formula  space group  case  theory  remark  result
4H-NbSe<sub>2</sub>  P-6m2  zinc dopant on a niobium site (site 1 of 3), 25% Zn  HISS  -  DOS within ~0.4 eV of E<sub>F</sub> 0.541 states/eV per atom
Pd-Cu compound PdCu<sub>4</sub>  P4<sub>2</sub>/m  zinc dopant on a copper site (site 2 of 4), 1 in 32  DFT (r2SCAN)  -  DOS within ~0.4 eV of E<sub>F</sub> 0.293 states/eV per atom
iron cobalt boride Fe<sub>5</sub>Co<sub>3</sub>B<sub>8</sub>  Cm  copper dopant on an iron site (site 2 of 4), 1 in 10  DFT-PBEsol  -  DOS within ~0.4 eV of E<sub>F</sub> 0.714 states/eV per atom; spin polarization P close to the Fermi level -43.67 %; total spin magnetic moment of the cell 6.929 μ_B; largest local magnetic moment (spin contribution) 1.081 μ_B
tantalum silicide TaSi<sub>2</sub>  P3<sub>1</sub>12  iridium dopant on a silicon site, 1 in 18  hybrid DFT (HSE06)  -  DOS within ~0.4 eV of E<sub>F</sub> 0.285 states/eV per atom
nickel gold arsenide NiAu<sub>3</sub>As<sub>8</sub>  R-3  neutral vacant gold site, 24-atom cell  rev-vdW-DF2  -  DOS within ~0.4 eV of E<sub>F</sub> 0.403 states/eV per atom
silver copper titanium sulfide AgCu<sub>2</sub>TiS<sub>4</sub>  I-42m  phosphorus dopant on a sulfur site, 1 in 16  r2SCAN-L  -  DOS within ~0.4 eV of E<sub>F</sub> 0.494 states/eV per atom
Mg-Pd-In compound MgPd<sub>14</sub>In  P4/mmm  -  r2SCAN+SOC  -  DOS within ~0.4 eV of E<sub>F</sub> 1.097 states/eV per atom
tantalum nickel sulfide Ta<sub>9</sub>Ni<sub>2</sub>S<sub>6</sub>  P-62m  -  DFT-PBEsol  -  DOS within ~0.4 eV of E<sub>F</sub> 0.453 states/eV per atom
LaPt4Ga6  P-6m2  -  DFT-PBEsol  -  DOS within ~0.4 eV of E<sub>F</sub> 0.368 states/eV per atom
TiPtAl2  P4/mmm  -  DFT-PBEsol  doubtful: the average over energy may be far from the value at the Fermi level itself, and can even change the other way  DOS within ~0.4 eV of E<sub>F</sub> 0.463 states/eV per atom
Fe-Co-Ni compound Fe<sub>2</sub>CoNi<sub>3</sub>  Cmmm  neutral vacant cobalt site, 36-atom cell  DFT-PBEsol  -  DOS within ~0.4 eV of E<sub>F</sub> 0.851 states/eV per atom; spin polarization P close to the Fermi level -48.08 %; total spin magnetic moment of the cell 51.95 μ_B; largest local magnetic moment (spin contribution) 2.796 μ_B
SrMg2SnSi  I4mm  Sb substituting for Sn, 1 in 5  M06-SX  -  DOS within ~0.4 eV of E<sub>F</sub> 0.245 states/eV per atom
Mn-Ni-Pd-Ga compound Mn<sub>2</sub>NiPd<sub>9</sub>Ga<sub>2</sub>  Cm  far pair  DFT (r2SCAN)  -  DOS within ~0.4 eV of E<sub>F</sub> 0.572 states/eV per atom; spin polarization P close to the Fermi level -28.31 %; total spin magnetic moment of the cell 19.25 μ_B; largest local magnetic moment (spin contribution) 4.246 μ_B
Ir-Pt-Cu-Al compound IrPtCuAl  F-43m  palladium dopant on a platinum site, 1 in 8  DFT-PBEsol  -  DOS within ~0.4 eV of E<sub>F</sub> 0.422 states/eV per atom
Ba<sub>3</sub>SrPd<sub>2</sub>Ag<sub>6</sub>Ga<sub>8</sub>  Fmm2  -  DFT-PBEsol  -  DOS within ~0.4 eV of E<sub>F</sub> 0.560 states/eV per atom; ΔH<sub>mix</sub> relative to Ba<sub>2</sub>PdAg<sub>3</sub>Ga<sub>4</sub> (P-4m2) and Sr<sub>2</sub>PdAg<sub>3</sub>Ga<sub>4</sub> (P-4m2) 0.038 meV/atom
Ge<sub>4</sub>Si<sub>5</sub>C<sub>3</sub>  P3m1  -  r2SCAN+D3(BJ)+SOC  -  DOS within ~0.4 eV of E<sub>F</sub> 0.136 states/eV per atom